{"formula": "nitrogen substituting for oxygen in amorphous InGaZnO₄ with a low density of 4.75 g/cm³", "case": "O site originally coordinated by Ga (1.82 Å) and two In (2.06 and 2.11 Å)", "xc": "HISS", "remark": "a learned potential made the glass; not checked against measurements, and a related check on crystals missed; a single hole may be bound too weakly; one site in one model", "effective correlation energy U [eV]": 1.02}